Computed values

| crystal | system | functional | mean B-N bond length [Å] | shortest intermolecular B-H contact [Å] | shortest intermolecular H-H contact [Å] | shortest intermolecular C-H contact [Å] |
|---|---|---|---|---|---|---|
| solid C4H16B2N2 (SMILES C[N+]1(C)[BH2-][N+](C)(C)[BH2-]1) | crystal of discrete molecules packed in P1̄, 1 f.u. in the primitive cell | rev-vdW-DF2 | 1.606 | 2.87 | 2.41 | 3.09 |